DFT results

| Crystal | Space group | System | Method | Remark | Result |
|---|---|---|---|---|---|
| F-43m SiGe containing 2.2×10²⁰ cm⁻³ of In_Ge defects (0.926% of Ge sites) | - | ordered alloy, periodic array of neutral dopants, at the undoped r2SCAN lattice, no spin-orbit coupling | TASK on r2SCAN geometries | not checked against measurements | free-hole-to-acceptor ratio p/NA 1 |
| diamond cubic Si | Fd-3m | Pd on Si's site, charge -1, spin 1/2, about C1 symmetry, nucleus: Si with 3 Si at 2.34 to 2.38 Å and 1 Pd at 2.36 Å, 2.36 Å from the atom with the most spin | PBEsol on HSE06 geometries | not the lowest state that a search found; the ground state is unsure; rough, as it's sensitive to the k-mesh; the isotropic part lacks core polarization | Si-29 contact hyperfine constant -59.5 MHz; b(²⁹Si) (A∥ = a + 2b) -11.8 MHz |
| loss of one H atom from adsorbed CH₃C(O)CHCHC(CC)CC to the Ru(10-11) surface, leaving CH₂C(O)CHCHC(CC)CC* and H* | - | - | r2SCAN+rVV10//rev-vdW-DF2 | not checked against measurements | reaction energy at infinite separation of the adsorbed species -0.66 eV |
| ZnInGaO4 | R3m | Br on O's site, on the 3a site with 1 Ga + 3 Zn neighbours at a mean 1.98 Å, with the pure elements as reservoirs | HSE06 | not checked against measurements | formation energy (EF = Eg/2) 1.84 eV; preferred defect charge q with the electron chemical potential at mid-gap 1 e; defect formation energy of the +1 charge state for EF at the valence band edge 0.33 eV |